DFT results

Crystal; Symmetry; Method; Density of states within about 0.2 eV of the Fermi level [states/eV per atom]
hexagonal CaIr5; P6/mmm, No. 191; r2SCAN; 1.347
orthorhombic Ti2W2Co2NiPt; Cmmm, No. 65; r2SCAN; 0.887